DFT results

We ran rev-vdW-DF2//r2SCAN+rVV10 on the etch step HF(g) → F (on 2 Hf) + H (on 1 O) (HF splitting its H-F bond, starting over Hf and O) on bare monoclinic HfO2(001) (1.06 nm² cell) (remark: not checked against measurements; other bonds change too; the surface is metastable, as it has a lower form) and found that its E_product − E_reactants for the same dissociation (reactants separated, product the lowest in energy found and possibly bonded otherwise than written) is -2.82 eV.
When the etch step *ZnF2 + HF(g) → *ZnF2-F + H (on 1 O) (HF splitting its H-F bond) on (101̄0) surface of fluorinated wurtzite-type ZnO, 11.9 F atoms/nm² (1.34 nm² cell) is calculated with HSE06-D3(BJ)//r2SCAN+rVV10 (remark: not checked against measurements; an adsorbed atom ends beneath the surface; other bonds change too; the surface is metastable, as it has a lower form), the E_product − E_reactants for the same dissociation (reactants separated, product the lowest in energy found and possibly bonded otherwise than written) is -0.90 eV.